DFT results

When a free-standing (010) film of 6 cation layers cut from polar orthorhombic (Pca21) Hf0.5Zr0.5O2 (polar axis c, Hf and Zr in alternate planes, at -1.5% biaxial strain, bare) is calculated with LDA on r2SCAN+rVV10 geometries (remark: not checked against measurements; it may have no barrier to the lower form; only metastable), the γ<sub>surf</sub> (mean of both faces, relative to the equally strained crystal) is 2.11 J m⁻², the formation energy from unstrained monoclinic (P21/c) bulk is 605.3 meV per cation and the magnitude of the vacuum-level offset between the two faces is 0.00 eV.